Calculated properties

When ZrCs2Br5Cl in Cm, monoclinic is calculated with PBEsol, the polycrystalline transverse sound velocity is 1.118 km/s and the Debye temperature (elastic) is 114.7 K.
When Ga2Co2LaB in P4/mmm, tetragonal is calculated with HSE06, the polycrystalline transverse sound velocity is 3.348 km/s and the Debye temperature (elastic) is 443.9 K.
When CoMnLa2Si6 in Amm2, orthorhombic is calculated with MACE-MPA-0 (machine-learned potential), the polycrystalline transverse sound velocity is 3.266 km/s and the Debye temperature (elastic) is 418.9 K.
When Rh2Mn2Ca2AsP3 in C2, monoclinic is calculated with PET-OMat-S (machine-learned potential), the polycrystalline transverse sound velocity is 3.180 km/s and the Debye temperature (elastic) is 413.2 K.
We ran PBEsol on GaZnHfMg in Pmmm, orthorhombic and found that its polycrystalline transverse sound velocity is 2.729 km/s and its Debye temperature (elastic) is 349.8 K.
We ran PBEsol on NiCoTaHf in Amm2, orthorhombic and found that its polycrystalline transverse sound velocity is 2.299 km/s and its Debye temperature (elastic) is 313.6 K.
When Fr3HBrCl in C2/m, monoclinic is calculated with PET-MAD-S 1.6+D3(BJ) (machine-learned potential), the polycrystalline transverse sound velocity is 0.999 km/s and the Debye temperature (elastic) is 96.99 K.
When Zr2Ti2Pd3PtSi4 in Fmm2 is calculated with PET-OMat-S (machine-learned potential), the polycrystalline transverse sound velocity is 2.962 km/s and the Debye temperature (elastic) is 376.6 K.
We ran PBEsol on Mg3AsBr3 in Pm, monoclinic and found that its polycrystalline transverse sound velocity is 1.491 km/s and its Debye temperature (elastic) is 158.2 K.
We ran PBEsol on Cd2CaCs2S4 in C2/m, monoclinic and found that its polycrystalline transverse sound velocity is 1.947 km/s and its Debye temperature (elastic) is 212.4 K.
When Zn3Mg3GeO8 in C2/m, monoclinic is calculated with PBEsol, the polycrystalline transverse sound velocity is 3.963 km/s and the Debye temperature (elastic) is 608.5 K.
We ran PBEsol on CaMgH2N2 in Pnnm and found that its polycrystalline transverse sound velocity is 4.587 km/s and its Debye temperature (elastic) is 720.5 K.